Computed values

ZnCaBa in #107 was studied in HSE06, where its calculated band gap equals 0.00 eV.

a (110)-oriented Zn3AuIr2 surface in #123 (6.5-Å-thick slab) was studied in r²SCAN+SOC, where its calculated band gap equals 0.00 eV.